Computed values

At the vdW-DF2 level, the (100) surface of Rb2NiCl5 (I4mm) (17.6 Å film) (remark: doubtful: it includes the strain energy of another functional's geometry) shows an E<sub>surf</sub> of 0.22 J m-2.